Calculated properties

| crystal | method | d(Si–Cl) at the transition state for the bond being cleaved [Å] | ν$_{imag}$ of the transition state (magnitude, slab frozen) [cm-1] | total net Bader charge of the adsorbed species in the TS geometry [e] | zero-point energy correction to the forward activation energy [eV] |
|---|---|---|---|---|---|
| chlorine transfer from adsorbed SiCl$_3$N(C(CH$_3$)(NCH$_3$))(CH$_3$) to the Ni/Si-terminated NiSi(111) surface leaving adsorbed SiCl$_2$N(C(CH$_3$)(NCH$_3$))(CH$_3$) | rev-vdW-DF2 | 2.15 | 99 | -0.52 | -0.02 |